Computed values

Within PET-MAD-S 1.6+D3(BJ) (machine-learned potential), Al2SeS (P63mc) is found to have a bulk modulus K of 34 GPa.

Within MACE-MPA-0+D3(BJ) (machine-learned potential), LaScAl2O6 (P-3m1) is found to have a bulk modulus K of 158 GPa.

Within r²SCAN+rVV10, tetragonal Be3ZnO4 (I-42m) is found to have a bulk modulus K of 205 GPa.

CuPt-ordered AlGaAs2 was studied in PET-OMat-S (machine-learned potential), where its bulk modulus K equals 63 GPa.

tetragonal BaSrRuTiO6 (P4_2/mmc) was studied in MACE-MPA-0 (machine-learned potential), where its bulk modulus K equals 164 GPa.

hexagonal Mo3Ni3Ge2Si (P-6) was studied in PET-OMat-S (machine-learned potential), where its bulk modulus K equals 203 GPa.

Within PET-OMAD-S (machine-learned potential), cubic TiSi5N8 (F-43m) is found to have a bulk modulus K of 273 GPa.

Within DFT-LDA, Y2Se3 (R-3m) is found to have a bulk modulus K of 35 GPa.

tetragonal Li4CaSe2I2 (P4/mmm) was studied in MACE-MPA-0 (machine-learned potential), where its bulk modulus K equals 20 GPa.

rhombohedral SnZnTe2 (R-3m) was studied in MACE-MPA-0 (machine-learned potential), where its bulk modulus K equals 46 GPa.

rhombohedral Ga5P2As2Sb (R3m) was studied in GFN1-xTB (tight binding), where its bulk modulus K equals 61 GPa.

When HfO2 (PbCl2 type, Pnma) is measured, the bulk modulus is 340 GPa. Within GGA-PBEsol, tetragonal HfO2 (P4_2/nmc) is found to have a bulk modulus K of 202 GPa.

Experiment gives LaS (Fm-3m) a bulk modulus of 89 GPa. Within PET-MAD-S 1.6 (machine-learned potential), rock-salt LaS (Fm-3m) is found to have a bulk modulus K of 92 GPa.

cubic SnSi7 (P-43m) was studied in GGA-PBE, where its bulk modulus K equals 79 GPa.

cubic Sr2GaVO6 (Fm-3m) was studied in CHGNet 0.3.0 (machine-learned potential), where its bulk modulus K equals 139 GPa.

When PbS (galena, Fm-3m) is measured, the bulk modulus is 58.6 GPa (298 K, adiabatic, from single-crystal constants). Within MACE-MPA-0 (machine-learned potential), hexagonal PbS (P6_3/mmc) is found to have a bulk modulus K of 48 GPa.